Relaxed structures from a DFT study of the reaction Zn-O-H* + Zr(NMe2)4 → Zn-O-Zr(NMe2)3* + HNMe2 (next cycle's ligand exchange; following O-H* + ZnMe2 → O-ZnMe* + CH4 and then O-ZnMe* + H2O → O-Zn(OH)* + CH4; the grafted Zn is bonded to one O and one OH of the surface) on α-cristobalite SiO2(101) with 4.9 single silanols per nm²

They can include metastable forms, forms that only their symmetry keeps from distorting, and reference structures, such as a clean host or a free molecule. Many lattices were held, and may come from another functional. Learned potentials proposed many of the starting structures, and made any amorphous part.

A slab (6 C, 33 H, 3 N, 65 O, 32 Si, 1 Zn and 1 Zr atoms), relaxed in r2SCAN+rVV10 with the first 40 atoms held:
141
Lattice="12.8567 0 0 -2.0524 12.6918 0 0 0 27.5" pbc="T T F"
H 7.08 2.814 6
H 3.353 5.987 6
H -0.375 9.16 6
H 8.755 12.333 6
H 1.73 0.184 6.474
H 10.859 3.357 6.474
H 7.132 6.53 6.474
H 3.405 9.703 6.474
O 5.86 1.102 7.332
O 2.133 4.275 7.332
O 11.262 7.448 7.332
O 7.535 10.621 7.332
Si 6.589 2.542 7.355
Si 2.862 5.715 7.355
Si -0.866 8.888 7.355
Si 8.264 12.061 7.355
Si 2.254 0.294 7.843
O 9.266 0.518 7.774
Si 11.383 3.467 7.843
O 5.539 3.691 7.774
Si 7.656 6.64 7.843
O 1.812 6.864 7.774
Si 3.929 9.813 7.843
O 10.942 10.037 7.774
O 0 2.816 7.898
O 9.129 5.989 7.898
O 5.402 9.162 7.898
O 1.675 12.335 7.898
Si 5.232 0.017 8.345
O 2.383 1.84 8.29
Si 1.505 3.19 8.345
O 11.512 5.013 8.29
Si 10.634 6.363 8.345
O 7.785 8.186 8.29
Si 6.907 9.536 8.345
O 4.058 11.358 8.29
O 7.806 2.577 8.414
O 4.078 5.75 8.414
O 0.351 8.923 8.414
O 9.48 12.096 8.414
Si 9.103 1.72 8.842
Si 5.382 4.896 8.848
O 10.41 2.67 8.869
O 6.683 5.852 8.865
Si 1.65 8.066 8.86
O 2.955 9.019 8.864
Si 10.774 11.236 8.857
O -0.775 12.19 8.867
O 5.266 0.627 9.844
O 10.664 7.009 9.822
O 6.947 10.192 9.815
O 1.537 3.766 9.859
O 8.856 1.134 10.322
O 10.523 10.674 10.349
O 5.215 4.331 10.351
O 1.465 7.495 10.361
O 9.266 5.294 11.222
O 5.48 8.497 11.176
Si 6.269 9.908 11.242
O 1.694 11.659 11.223
Si 4.562 0.355 11.267
O 0.081 2.12 11.323
Si 0.897 3.519 11.32
Si 10.017 6.729 11.268
O 3.606 1.607 11.63
O -0.099 4.748 11.648
O 8.965 7.901 11.627
O 5.235 11.101 11.587
Si 9.371 1.317 11.839
Si 5.715 4.562 11.874
Si 1.938 7.717 11.9
Si 11.033 10.821 11.882
O 10.82 0.631 12.004
O -0.36 10.173 12.012
O 7.178 3.936 12.127
O 3.42 7.111 12.129
O 9.54 2.871 12.237
O 5.819 6.125 12.262
Si 4.965 7.494 12.349
O 2.029 9.275 12.293
O -1.721 12.373 12.332
Si 12.338 1.051 12.382
Si 8.737 4.267 12.366
O 11.184 6.749 12.386
O 7.415 9.913 12.38
Si 1.147 10.639 12.393
O 5.691 0.306 12.451
O 2.047 3.499 12.467
Si 5.032 12.211 12.739
O 8.297 0.575 12.796
Si 3.439 2.738 12.779
O 4.658 3.793 12.82
Si -0.352 5.894 12.766
O 0.914 6.894 12.85
Si 8.724 9.039 12.757
O 10 10.022 12.845
O 12.434 1.788 13.833
O 8.98 4.938 13.831
O 5.204 8.235 13.785
O 1.234 11.322 13.821
H 6.106 8.183 14.138
O 3.398 1.995 14.236
H 9.894 4.914 14.155
O -0.722 5.193 14.191
O 8.336 8.339 14.178
H 4.97 10.515 14.245
O 4.844 11.475 14.189
H -0.292 4.352 14.388
H 8.729 7.481 14.374
H 8.115 12.157 14.479
H 12.058 1.329 14.591
Zn 2.254 12.565 14.6
H 9.667 1.937 14.801
H 4.128 2.186 14.859
C 7.851 12.051 15.549
O 5.4 0.807 15.659
H 3.114 10.033 15.69
H 7.489 11.027 15.691
C 9.404 1.674 15.843
N 8.916 0.323 15.968
H 8.79 12.146 16.128
H 8.653 2.399 16.178
H 4.099 8.7 16.305
H 10.309 1.841 16.46
Zr 4.894 12.634 16.547
C 3.656 9.673 16.573
N 4.659 10.623 17.005
H 2.906 9.479 17.358
H 5.896 9.196 17.963
C 5.369 10.141 18.174
H 4.94 1.449 18.258
N 6.974 0.934 18.357
H 6.123 10.868 18.5
H 9.012 0.649 18.759
C 5.788 1.524 18.944
H 4.696 9.96 19.028
C 8.114 1.05 19.238
H 5.94 2.591 19.176
H 8.315 2.102 19.503
H 5.507 1.027 19.887
H 7.961 0.506 20.186

A slab (6 C, 33 H, 3 N, 65 O, 32 Si, 1 Zn and 1 Zr atoms), relaxed in r2SCAN+rVV10 with the first 40 atoms held:
141
Lattice="12.8567 0 0 -2.0524 12.6918 0 0 0 27.5" pbc="T T F"
H 7.08 2.814 6
H 3.353 5.987 6
H -0.375 9.16 6
H 8.755 12.333 6
H 1.73 0.184 6.474
H 10.859 3.357 6.474
H 7.132 6.53 6.474
H 3.405 9.703 6.474
O 5.86 1.102 7.332
O 2.133 4.275 7.332
O 11.262 7.448 7.332
O 7.535 10.621 7.332
Si 6.589 2.542 7.355
Si 2.862 5.715 7.355
Si -0.866 8.888 7.355
Si 8.264 12.061 7.355
Si 2.254 0.294 7.843
O 9.266 0.518 7.774
Si 11.383 3.467 7.843
O 5.539 3.691 7.774
Si 7.656 6.64 7.843
O 1.812 6.864 7.774
Si 3.929 9.813 7.843
O 10.942 10.037 7.774
O 0 2.816 7.898
O 9.129 5.989 7.898
O 5.402 9.162 7.898
O 1.675 12.335 7.898
Si 5.232 0.017 8.345
O 2.383 1.84 8.29
Si 1.505 3.19 8.345
O 11.512 5.013 8.29
Si 10.634 6.363 8.345
O 7.785 8.186 8.29
Si 6.907 9.536 8.345
O 4.058 11.358 8.29
O 7.806 2.577 8.414
O 4.078 5.75 8.414
O 0.351 8.923 8.414
O 9.48 12.096 8.414
Si 9.103 1.72 8.842
Si 5.382 4.896 8.848
O 10.41 2.67 8.868
O 6.682 5.852 8.864
Si 1.65 8.066 8.86
O 2.955 9.019 8.864
Si 10.774 11.236 8.857
O -0.776 12.19 8.866
O 5.267 0.627 9.845
O 10.663 7.01 9.821
O 6.945 10.194 9.814
O 1.537 3.766 9.858
O 8.857 1.134 10.323
O 5.214 4.33 10.35
O 10.522 10.673 10.349
O 1.465 7.496 10.361
O 9.264 5.296 11.221
O 5.477 8.502 11.174
Si 6.268 9.912 11.242
O 1.694 11.66 11.223
Si 4.563 0.355 11.268
O 0.078 2.121 11.322
Si 0.895 3.519 11.319
Si 10.016 6.731 11.267
O 3.609 1.609 11.629
O -0.099 4.748 11.645
O 8.965 7.903 11.628
O 5.235 11.105 11.59
Si 9.369 1.319 11.841
Si 5.715 4.564 11.872
Si 1.937 7.718 11.901
Si 11.033 10.822 11.882
O 10.818 0.632 12.01
O -0.361 10.174 12.01
O 7.177 3.937 12.125
O 3.42 7.112 12.129
O 9.54 2.874 12.236
O 5.82 6.128 12.256
Si 4.966 7.495 12.346
O 2.028 9.276 12.295
O -1.721 12.375 12.328
Si 12.337 1.053 12.382
Si 8.736 4.269 12.365
O 11.185 6.75 12.384
O 7.415 9.915 12.378
Si 1.146 10.64 12.393
O 5.688 0.304 12.456
O 2.045 3.498 12.466
Si 5.032 12.212 12.745
O 8.293 0.581 12.798
Si 3.439 2.74 12.778
O 4.656 3.797 12.819
Si -0.352 5.894 12.764
O 0.914 6.893 12.849
Si 8.724 9.041 12.757
O 10 10.025 12.846
O 12.437 1.791 13.832
O 8.978 4.94 13.83
O 5.207 8.235 13.784
O 1.231 11.324 13.82
H 6.112 8.183 14.132
O 3.399 2 14.236
H 9.891 4.916 14.156
O -0.722 5.191 14.188
O 8.333 8.343 14.178
H 4.961 10.509 14.235
O 4.849 11.473 14.194
H -0.299 4.345 14.38
H 8.727 7.486 14.379
H 8.088 12.113 14.479
H 12.041 1.342 14.586
Zn 2.252 12.57 14.596
H 9.71 1.914 14.796
H 4.134 2.185 14.855
C 7.817 12.019 15.549
O 5.398 0.817 15.652
H 3.144 10.054 15.707
H 7.422 11.008 15.694
C 9.444 1.656 15.838
N 8.912 0.323 15.961
H 8.756 12.088 16.131
H 8.719 2.404 16.179
H 4.148 8.738 16.328
H 10.357 1.791 16.451
C 3.675 9.696 16.597
Zr 4.889 12.664 16.561
N 4.643 10.666 17.063
H 2.913 9.474 17.362
H 5.891 9.258 18.038
H 4.975 1.556 18.249
C 5.337 10.189 18.244
N 7.006 1.027 18.332
H 6.064 10.93 18.596
H 9.045 0.722 18.717
C 5.841 1.666 18.908
H 6.007 2.745 19.067
H 4.648 9.983 19.08
C 8.168 1.185 19.178
H 8.4 2.249 19.351
H 5.578 1.234 19.888
H 8.021 0.724 20.17

A slab (6 C, 33 H, 3 N, 65 O, 32 Si, 1 Zn and 1 Zr atoms), relaxed in r2SCAN+rVV10 with the first 40 atoms held:
141
Lattice="12.8567 0 0 -2.0524 12.6918 0 0 0 27.5" pbc="T T F"
H 7.08 2.814 6
H 3.353 5.987 6
H -0.375 9.16 6
H 8.755 12.333 6
H 1.73 0.184 6.474
H 10.859 3.357 6.474
H 7.132 6.53 6.474
H 3.405 9.703 6.474
O 5.86 1.102 7.332
O 2.133 4.275 7.332
O 11.262 7.448 7.332
O 7.535 10.621 7.332
Si 6.589 2.542 7.355
Si 2.862 5.715 7.355
Si -0.866 8.888 7.355
Si 8.264 12.061 7.355
Si 2.254 0.294 7.843
O 9.266 0.518 7.774
Si 11.383 3.467 7.843
O 5.539 3.691 7.774
Si 7.656 6.64 7.843
O 1.812 6.864 7.774
Si 3.929 9.813 7.843
O 10.942 10.037 7.774
O 0 2.816 7.898
O 9.129 5.989 7.898
O 5.402 9.162 7.898
O 1.675 12.335 7.898
Si 5.232 0.017 8.345
O 2.383 1.84 8.29
Si 1.505 3.19 8.345
O 11.512 5.013 8.29
Si 10.634 6.363 8.345
O 7.785 8.186 8.29
Si 6.907 9.536 8.345
O 4.058 11.358 8.29
O 7.806 2.577 8.414
O 4.078 5.75 8.414
O 0.351 8.923 8.414
O 9.48 12.096 8.414
Si 9.109 1.72 8.853
O 10.408 2.679 8.867
Si 5.379 4.894 8.856
O 6.682 5.85 8.865
Si 1.65 8.064 8.854
O 2.954 9.019 8.865
Si 10.778 11.236 8.854
O -0.776 12.192 8.866
O 5.212 0.647 9.836
O 1.521 3.839 9.819
O 10.653 7.009 9.823
O 6.954 10.186 9.817
O 1.46 7.469 10.343
O 10.554 10.653 10.342
O 8.943 1.149 10.36
O 5.202 4.344 10.366
O 9.184 5.358 11.242
O 5.441 8.541 11.198
Si 6.253 9.94 11.237
Si 4.532 0.445 11.29
O 0.067 2.185 11.253
Si 0.848 3.607 11.261
Si 9.974 6.774 11.261
O 1.68 11.738 11.316
O 5.24 11.164 11.539
O 3.582 1.698 11.647
O -0.181 4.817 11.575
O 8.951 7.982 11.589
Si 9.413 1.377 11.895
Si 5.654 4.577 11.906
Si 1.917 7.726 11.878
Si 11.057 10.856 11.872
O -0.348 10.206 12.082
O 10.877 0.783 12.199
O 7.122 3.963 12.184
O 3.391 7.113 12.151
O 2.044 9.29 12.211
O -1.672 12.426 12.229
O 9.49 2.941 12.276
O 5.785 6.151 12.27
O 5.742 0.45 12.386
Si 12.445 1.127 12.394
O 1.997 3.657 12.39
Si 8.673 4.329 12.392
O 11.125 6.793 12.399
Si 4.931 7.516 12.355
O 7.384 9.957 12.394
Si 1.177 10.652 12.443
Si -0.399 5.934 12.731
Si 8.72 9.102 12.738
Si 5.021 12.292 12.668
O 8.345 0.575 12.825
Si 3.324 2.818 12.805
O 0.866 6.936 12.83
O 9.981 10.105 12.833
O 4.593 3.829 12.86
O 5.174 8.266 13.798
O -0.126 1.781 13.86
O 8.934 5.012 13.853
O 1.35 11.209 13.91
H 0.803 1.765 14.148
H 9.858 4.994 14.147
O -0.745 5.198 14.148
H 6.088 8.212 14.121
H 4.95 10.551 14.1
O 4.714 11.495 14.095
O 2.965 2.176 14.234
O 8.359 8.37 14.154
H -0.324 4.345 14.311
H 8.717 7.484 14.289
H 3.696 1.723 14.762
Zn 2.739 11.801 14.947
H 7.973 1.722 15.328
O 4.85 0.99 15.535
H 9.272 0.619 15.812
C 8.563 1.376 16.18
H 4.138 9.234 16.325
H 5.268 10.593 16.523
H 9.152 2.227 16.553
N 3.243 11.106 16.818
H 1.712 9.625 16.862
C 4.346 10.146 16.903
Zr 5.674 0.568 17.196
N 7.696 0.84 17.212
H 1.196 11.245 17.347
C 2.024 10.53 17.401
H 2.871 1.241 17.678
H 4.522 9.841 17.946
H 7.113 12.302 18.115
C 8.424 0.381 18.376
H 2.175 10.264 18.457
C 3.191 1.402 18.714
N 4.615 1.151 18.863
H 8.96 1.199 18.883
H 2.931 2.438 18.979
H 5.689 12.623 19.114
H 2.593 0.737 19.358
C 5.065 1.418 20.21
H 6.143 1.252 20.303
H 4.865 2.46 20.506
H 4.56 0.77 20.944

A slab (6 C, 33 H, 3 N, 65 O, 32 Si, 1 Zn and 1 Zr atoms), relaxed in r2SCAN+rVV10 with the first 40 atoms held:
141
Lattice="12.8567 0 0 -2.0524 12.6918 0 0 0 27.5" pbc="T T F"
H 7.08 2.814 6
H 3.353 5.987 6
H -0.375 9.16 6
H 8.755 12.333 6
H 1.73 0.184 6.474
H 10.859 3.357 6.474
H 7.132 6.53 6.474
H 3.405 9.703 6.474
O 5.86 1.102 7.332
O 2.133 4.275 7.332
O 11.262 7.448 7.332
O 7.535 10.621 7.332
Si 6.589 2.542 7.355
Si 2.862 5.715 7.355
Si -0.866 8.888 7.355
Si 8.264 12.061 7.355
Si 2.254 0.294 7.843
O 9.266 0.518 7.774
Si 11.383 3.467 7.843
O 5.539 3.691 7.774
Si 7.656 6.64 7.843
O 1.812 6.864 7.774
Si 3.929 9.813 7.843
O 10.942 10.037 7.774
O 0 2.816 7.898
O 9.129 5.989 7.898
O 5.402 9.162 7.898
O 1.675 12.335 7.898
Si 5.232 0.017 8.345
O 2.383 1.84 8.29
Si 1.505 3.19 8.345
O 11.512 5.013 8.29
Si 10.634 6.363 8.345
O 7.785 8.186 8.29
Si 6.907 9.536 8.345
O 4.058 11.358 8.29
O 7.806 2.577 8.414
O 4.078 5.75 8.414
O 0.351 8.923 8.414
O 9.48 12.096 8.414
Si 9.109 1.72 8.853
O 10.408 2.679 8.867
Si 5.379 4.895 8.856
O 6.682 5.85 8.864
Si 1.65 8.064 8.853
O 2.954 9.019 8.865
Si 10.779 11.236 8.855
O -0.776 12.193 8.866
O 5.207 0.643 9.837
O 1.52 3.841 9.817
O 10.649 7.008 9.824
O 6.954 10.186 9.817
O 1.457 7.468 10.341
O 10.559 10.654 10.344
O 8.941 1.15 10.36
O 5.204 4.345 10.367
O 0.067 2.181 11.245
O 9.176 5.36 11.242
O 5.436 8.543 11.197
Si 6.249 9.942 11.235
Si 4.53 0.447 11.294
Si 0.843 3.606 11.256
Si 9.968 6.774 11.261
O 1.68 11.738 11.335
O 5.237 11.167 11.534
O 3.581 1.701 11.645
O -0.193 4.811 11.567
O 8.947 7.983 11.593
Si 9.411 1.377 11.895
Si 5.65 4.58 11.909
Si 1.912 7.72 11.877
Si 11.057 10.858 11.876
O 3.388 7.109 12.146
O -0.35 10.209 12.096
O 10.876 0.786 12.199
O 7.116 3.965 12.195
O 2.038 9.283 12.217
O -1.675 12.428 12.234
O 9.485 2.942 12.276
O 5.783 6.155 12.271
O 5.745 0.457 12.385
Si 12.443 1.13 12.392
O 1.99 3.659 12.387
Si 8.669 4.33 12.394
O 11.119 6.789 12.399
Si 4.925 7.518 12.355
O 7.379 9.959 12.393
Si 1.177 10.648 12.458
Si -0.406 5.925 12.726
Si 8.714 9.106 12.74
Si 5.02 12.293 12.666
O 8.346 0.573 12.826
Si 3.317 2.821 12.803
O 0.861 6.924 12.823
O 9.977 10.106 12.833
O 4.584 3.835 12.859
O 5.164 8.27 13.797
O -0.128 1.793 13.854
O 8.938 5.012 13.854
O 1.358 11.192 13.929
H 0.8 1.773 14.146
H 9.866 5.001 14.138
O -0.751 5.184 14.141
H 6.079 8.22 14.119
H 4.94 10.544 14.088
O 4.711 11.489 14.089
O 2.956 2.177 14.229
O 8.349 8.377 14.156
H -0.34 4.324 14.292
H 8.715 7.496 14.299
H 3.694 1.725 14.752
Zn 2.744 11.802 14.959
H 8.09 1.853 15.273
O 4.859 1.005 15.499
H 9.379 0.753 15.792
C 8.651 1.501 16.142
H 4.212 9.288 16.381
H 9.22 2.351 16.547
H 5.333 10.663 16.502
N 3.311 11.166 16.835
C 4.427 10.221 16.923
H 1.802 9.672 17.007
Zr 5.736 0.639 17.147
N 7.751 0.947 17.133
H 1.283 11.309 17.427
C 2.12 10.607 17.489
H 2.936 1.202 17.681
H 4.635 9.953 17.969
H 7.122 12.38 18.072
C 8.434 0.465 18.316
H 2.309 10.397 18.551
C 3.271 1.423 18.701
N 4.709 1.246 18.825
H 8.956 1.269 18.857
H 2.968 2.456 18.927
H 7.719 0.011 19.022
H 2.721 0.759 19.387
C 5.175 1.6 20.148
H 6.262 1.496 20.221
H 4.925 2.642 20.399
H 4.722 0.962 20.923
